[GGA-PBEsol] α-cristobalite SiO2(101) with 4.9 single silanols per nm², band of the Si-O stretch of OH bonded to Hf and Si (mixed with the bend of OH bonded to Si; motion of the slab's own bonds; 2 modes per cell) at the reacting site after the step O-HfCl3* + H2 → O-HfHCl2* + HCl (earlier: HfCl4 binds at O-H and loses Cl as HCl), 1.6 nm² cell (remark: not checked against measurements; the product may have lower forms; less sure, as it couples to atoms that were held): infrared intensity I⊥ (per cell, field perpendicular to the surface plane) = 10 km/mol